Computed values

a neutral Cl atom interacting with a neutral V atom in vacuum (lowest electronic state found, positive if the V end is positive) was studied in scalar-relativistic r2SCAN, where its dipole moment at R = 0.5 Å equals 2.91 D, its dipole moment at R = 0.6 Å equals 0.14 D, its dipole moment at R = 0.7 Å equals 0.85 D, its dipole moment at R = 0.8 Å equals 1.81 D, its dipole moment at R = 0.9 Å equals 2.17 D and its dipole moment at R = 1 Å equals 1.69 D.

Within ωB97X-D3(BJ), gaseous Pt(CH3CH(CH3)O)(MeCp)(CH3)2 is found to have a permanent dipole moment of 3.91 D.

gaseous LaCp2(OtBu) was studied in PBE0-D3(BJ), where its permanent dipole moment equals 0.78 D, its HOMO eigenvalue equals -6.33 eV, its calculated ε<sub>LUMO</sub> − ε<sub>HOMO</sub> equals 5.08 eV, its vibrational zero-point energy equals 764.1 kJ mol⁻¹, its standard-state entropy at 298 K equals 594 J/(mol K) and its harmonic IR peak position of the most intense band equals 781 cm-1.

Within ωB97M-V without VV10//ωB97X-D3(BJ), gaseous TaOF2 (name: difluorooxotantalum) is found to have a total dipole moment of 2.07 D.

a neutral Kr atom interacting with a neutral Mo atom in vacuum (lowest electronic state found, positive if the Mo end is positive) was studied in scalar-relativistic r2SCAN, where its dipole moment at R = 0.3 Å equals 0.67 D, its dipole moment at R = 0.35 Å equals -2.15 D, its dipole moment at R = 0.4 Å equals -1.84 D, its dipole moment at R = 0.45 Å equals 1.60 D, its dipole moment at R = 0.5 Å equals -0.85 D and its dipole moment at R = 0.6 Å equals -1.90 D.

Within PBE0-D3(BJ), gaseous Hf(MeCp)(OH)3 is found to have a permanent dipole moment of 1.26 D, a HOMO eigenvalue of -6.86 eV, a calculated ε<sub>LUMO</sub> − ε<sub>HOMO</sub> of 6.54 eV, a vibrational zero-point energy of 392.3 kJ mol⁻¹, a standard-state entropy at 298 K of 486 J/(mol K) and a harmonic IR peak position of the most intense band of 366 cm-1.

an isolated pair of neutral Mo and Ba atoms (lowest electronic state found, positive if the Ba end is positive) was studied in scalar-relativistic r2SCAN, where its dipole moment at R = 2.4 Å equals 5.06 D and its dipole moment at R = 2.6 Å equals 3.43 D.

gaseous WCl5(NMe2) was studied in PBE0-D3(BJ), where its permanent dipole moment equals 5.37 D, its HOMO eigenvalue equals -8.01 eV, its calculated ε<sub>LUMO</sub> − ε<sub>HOMO</sub> equals 3.46 eV, its vibrational zero-point energy equals 233.6 kJ mol⁻¹, its standard-state entropy at 298 K equals 503 J/(mol K) and its harmonic IR peak position of the most intense band equals 358 cm-1.

Within scalar-relativistic r2SCAN, a neutral C atom interacting with a neutral Fe atom in vacuum (lowest electronic state found, positive if the Fe end is positive) is found to have a dipole moment at R = 0.8 Å of 1.61 D, a dipole moment at R = 0.9 Å of -1.27 D, a dipole moment at R = 1 Å of -0.69 D, a dipole moment at R = 1.1 Å of -0.03 D, a dipole moment at R = 1.2 Å of 0.64 D and a dipole moment at R = 1.3 Å of 1.25 D.

a neutral S atom interacting with a neutral Hg atom in vacuum (lowest electronic state found, positive if the Hg end is positive) was studied in scalar-relativistic r2SCAN, where its dipole moment at R = 2.2 Å equals 4.42 D and its dipole moment at R = 2.4 Å equals 1.40 D.

Within ωB97M-V without VV10//ωB97X-D3(BJ), gaseous AlMe(AsH3) (name: (arsine)(methyl)aluminium) is found to have a total dipole moment of 1.77 D.

Within ωB97M-V without VV10//ωB97X-D3(BJ), gaseous Ti(NMe2)2(OH) (name: bis(dimethylamido)(hydroxo)titanium) is found to have a total dipole moment of 0.76 D.